At the r²SCAN level, trigonal MgCd3S3Se (No. 156) (at p = 1 GPa) shows a volume of 25.1 Å³/atom. According to GGA-PBEsol, tetragonal V2Ir3Si (No. 123) has a volume of 13.3 Å³/atom. At the r²SCAN level, tetragonal ordered W0.625Mo0.375 (No. 123) shows a volume of 15.8 Å³/atom. At the HSE level, orthorhombic Na3Sr2CaAsSb2 (No. 38) shows a volume of 29.4 Å³/atom.